Simulation summary

According to LAK on r2SCAN geometries, an O atom (bonded to 1 In and 3 Zn; 2.80 Å from the defect) at interstitial H (charge -1; as H on metal; nearest metals Zn at 1.7 Å, Zn at 1.7 Å, Zn at 2.6 Å, In at 3.0 Å and Zn at 3.1 Å) in a-In-Zn-O (cation ratio In:Zn = 1:3) (remark: such values missed their lab check; a learned potential made the glass; usually not the lowest form at this charge; includes a lasting rearrangement of the glass) has a quadrupole coupling C_Q of ¹⁷O of 2.57 MHz. At the r2SCAN with semicore states level, a Ga atom (bonded to 4 O at 1.82 to 1.96 Å) in a-InGaZnO4 (low density, 5.24 g/cc) (melt-quench model no. 3, without defects) (remark: such values missed their lab check; a learned potential made the glass) shows a quadrupole coupling C_Q of ⁷¹Ga of 24.8 MHz. At the PBEsol on rescaled r2SCAN geometries (VASP) level, Zn on Ga's site at the extrinsic stacking fault on (111) in gallium(III) arsenide (space group #216) (charge state -1) (remark: not checked against measurements; uncertain by about 0.005 eV from the potential step across the fault) shows a segregation energy (on the site nearest the fault plane, negative if bound, from the side of the polar fault on which the guest's energy is lower) of 0.017 eV and a segregation energy (on the lowest site near the fault, negative if bound, from the side of the polar fault on which the guest's energy is lower) of 0.009 eV. At the scalar-relativistic PBE0 level, an isolated pair of neutral As and Se atoms (lowest electronic state found, relative to the separate atoms) (remark: not checked against measurements) shows an interaction energy (2 Å apart) of -3.140 eV. At the r2SCAN level, a single N-for-O substitution in an amorphous oxide with cation composition In:Ga:Zn = 2:3:1 (O site originally coordinated by two Ga at 1.83 and 1.87 Å and one In at 2.16 Å) (remark: a learned potential made the glass; not checked against measurements, and a related check on crystals missed; one site in one model) shows a reaction energy of filling the O vacancy (negative if favourable) (from ½N2, charge 0 when empty and -1 when filled, Fermi level at the conduction band minimum) of -0.16 eV and a reaction energy of filling the O vacancy (negative if favourable) (from ½N2, charge +2 when empty and -1 when filled, Fermi level at the conduction band minimum) of 0.11 eV. At the optB88-vdW//r2SCAN+rVV10 level, the reaction [CH3O3S]* + Hf(NMe2)4 → NMe2* + [CH3O3S]Hf(NMe2)3* (Hf(NMe2)4 = tetrakis(dimethylamido)hafnium) at a full inhibitor layer of methanesulfonic acid (bound by MeSO3H → CH3SO3* + ½ H2; 6.1 per nm²), less one molecule per cell, on bare W(110) (1.48 nm² cell) (remark: not checked against measurements; a lower path may exist; an unconfirmed saddle) shows a transition-state energy (relative to the separated reactants) of 1.42 eV. According to LAK on r2SCAN geometries, an O atom (bonded to 4 In; 3.39 Å from the defect) at interstitial H (charge +1; as a hydroxyl; nearest metals In at 2.5 Å, In at 2.5 Å, In at 2.6 Å, In at 2.7 Å and In at 2.8 Å) in In2O3 with an amorphous structure (remark: such values missed their lab check; a learned potential made the glass) has a quadrupole coupling C_Q of ¹⁷O of -1.97 MHz. At the HSE06 on r2SCAN+rVV10 geometries level, zinc blende Al0.83Sc0.17N with In on 12.5% of the cation sites (stress-free, one quasi-random Al34Sc8In6N48 cell) (remark: this method missed its lab check) shows a computed band gap (counting any defect levels) of 4.10 eV. At the PBE0-D3(BJ)//ωB97X-D3(BJ) level, the gas-phase dissociative ionization e⁻ + GeF4(thf) → GeF3(thf) + F⁺ + 2 e⁻ (thf: tetrahydrofuran) (remark: not checked against measurements) shows a thermochemical threshold energy at 0 K of 22.51 eV. At the PBEsol ΔSCF on r2SCAN+rVV10 geometries level, a C atom (in C4H9O; bonded to 2 H, O and C) of reacted butanal (turned into C4H9O (with H from the slab, on Si)) on H-terminated Si0.5Ge0.5(100)-(2×1) (one H per dimer atom) (surface coverage 0.82 nm⁻²) (remark: one random arrangement of the alloy; other products may be lower) shows a core-level C 1s binding energy (from the vacuum level of the adsorbate-free surface, calibrated to one measured line) of 290.68 eV. At the rev-vdW-DF2//r2SCAN+rVV10 level, the reaction Be (adatom) + In (top layer) → Be (top layer) + In (adatom) (an adatom's exchange into the top layer) on InAs(110) clean surface (surface supercell of 1.57 nm²) (remark: not checked against measurements) shows an activation barrier of 0.21 eV and a reverse barrier of 1.83 eV. According to rev-vdW-DF2 on r2SCAN+rVV10 geometries, the reaction Zr-O + H2O → Zr-OH + H-O of one molecule with one Zr-O bond in amorphous-phase ZrO2 (one site chosen for a low-lying TS, d(Zr–O) = 1.99 Å, ∠Zr–O–Zr = 119°, 6 O on the attacked Zr, 2 Zr on the leaving O) (remark: not checked against measurements; a learned potential made the glass; other bonds change too; the search is unsure in glasses with a metal) has an energy of the molecule beside the bond before it reacts (relative to the free gas and the empty glass) of -0.35 eV. At the ωB97M(2)//PBE0-D3(BJ) level, the gas-phase reaction SiH2Br2 → SiHBr + HBr shows a reaction enthalpy at 298 K of 269.1 kJ/mol. According to r2SCAN ΔSCF on r2SCAN+rVV10 geometries, a Cl atom (in ClMoO2; bonded to Mo) of the adsorbed product of the step O-H* + MoO2Cl2 → O-MoO2Cl* + HCl on (111) face of silicon in which each topmost atom carries one OH (surface coverage 0.87 nm⁻²) (remark: not checked against measurements; an idealized termination; the product may have lower forms; less sure, as electrons probably drifted into a level that the hole pulls down) has a core-level Cl 2p3/2 binding-energy shift (relative to Cl bonded to Mo in gaseous MoO2Cl2) of -2.46 eV and a final-state (screening) part of the Cl 2p3/2 shift (relative to Cl bonded to Mo in gaseous MoO2Cl2) of -1.81 eV. According to r2SCAN on HSE06 geometries, O_N in disilicon dinitride oxide (space group #36) (charge -2, spin 1/2, about C1 symmetry, nucleus: O with 2 Si at 1.61 to 1.71 Å, 3.65 Å from the atom with the most spin) (remark: this charge is never the stable one) has a quadrupole coupling eQVzz/h of ¹⁷O of -5.74 MHz and a net spin on the atom (in its Voronoi cell) of 0.021 electrons. According to HSE06 ΔSCF on r2SCAN+rVV10 geometries, a C atom (bonded to H, N and C; one of 2 alike) of intact adsorbed pyridine on pristine (0001) facet of α-phase Al2O3 (surface coverage 0.73 nm⁻²) (remark: not checked against measurements; less sure, as electrons probably drifted into a level that the hole pulls down) has a core-level C 1s binding-energy shift (relative to C bonded to H, N and C in gaseous pyridine) of 0.65 eV.